Computed values

The (100) surface of KMnP [P4/nmm] (5.7 Å film) was studied in PBE (remark: not the ground state), where its specific surface energy equals 0.66 J m-2.